Calculated properties

Cu1.875Au0.125O [Pn-3m], random alloy by r2SCAN → mean nearest neighbour distances (Cu–O) 1.84 Å, mean nearest neighbour distances (Au–O) 2.05 Å
PbSeS (S content 88.9%) [Fm3̄m], random solid solution by r2SCAN+rVV10 → mean nearest neighbour distances (Pb–Se) 3.03 Å, mean nearest neighbour distances (Pb–S) 2.98 Å
Y₀.₅Pr₀.₅VO₃ [Pnma], random solid solution by r2SCAN+U → mean nearest neighbour distances (Y–O) 2.45 Å, mean nearest neighbour distances (Pr–O) 2.53 Å
Sc₀.₅Mg₀.₅Se [Fm3̄m], random solid solution by r2SCAN → mean nearest neighbour distances (Sc–Se) 2.76 Å, mean nearest neighbour distances (Mg–Se) 2.72 Å
Ta₂.₂₅Ru₀.₇₅N₅ [Cmcm], random solid solution by r2SCAN → mean nearest neighbour distances (Ta–N) 2.09 Å, mean nearest neighbour distances (Ru–N) 2.07 Å
Co2MnSi0.5Sn0.5 [Fm-3m], random alloy by r2SCAN → mean nearest neighbour distances (Co–Si) 2.44 Å, mean nearest neighbour distances (Co–Sn) 2.56 Å
Ag₀.₅Hf₀.₅ [P6₃/mmc], random solid solution by r2SCAN → mean nearest neighbour distances (Ag–Ag) 2.99 Å, mean nearest neighbour distances (Ag–Hf) 3.03 Å, mean nearest neighbour distances (Hf–Hf) 3.06 Å
Cu₂ZnGe₀.₅Sn₀.₅S₄ [I4̄2m], random solid solution by r2SCAN → mean nearest neighbour distances (Ge–S) 2.27 Å, mean nearest neighbour distances (Sn–S) 2.43 Å
RuAlGa (Ga content 76.7%) [Pm3̄m], random solid solution by r2SCAN → mean nearest neighbour distances (Ru–Al) 2.60 Å, mean nearest neighbour distances (Ru–Ga) 2.59 Å
CuSc₀.₇₃₃Ga₀.₂₆₇O₂ [R3̄m], random solid solution by r2SCAN → mean nearest neighbour distances (Sc–O) 2.11 Å, mean nearest neighbour distances (Ga–O) 2.01 Å
Mg₀.₂₅Mn₀.₇₅Se [P6₃mc], random solid solution by r2SCAN+rVV10 → mean nearest neighbour distances (Mg–Se) 2.56 Å, mean nearest neighbour distances (Mn–Se) 2.53 Å
Ta₀.₂₅Mo₀.₇₅ [Im3̄m], random solid solution by r2SCAN → mean nearest neighbour distances (Ta–Ta) 2.82 Å, mean nearest neighbour distances (Ta–Mo) 2.77 Å, mean nearest neighbour distances (Mo–Mo) 2.75 Å
Y₀.₇₅Sr₀.₂₅B₆ [Pm3̄m], random solid solution by r2SCAN → mean nearest neighbour distances (Y–B) 3.02 Å, mean nearest neighbour distances (Sr–B) 3.03 Å
Cu₂Zn₀.₈₇₅Mg₀.₁₂₅SiS₄ [Pmn2₁], random solid solution by r2SCAN → mean nearest neighbour distances (Zn–S) 2.35 Å, mean nearest neighbour distances (Mg–S) 2.44 Å
Cu2ZnSn0.875Ge0.125S4 [Pmn21], random alloy by r2SCAN → mean nearest neighbour distances (Sn–S) 2.43 Å, mean nearest neighbour distances (Ge–S) 2.27 Å
MoSeTe [P6₃/mmc], random solid solution by r2SCAN+rVV10 → mean nearest neighbour distances (Mo–Se) 2.54 Å, mean nearest neighbour distances (Mo–Te) 2.71 Å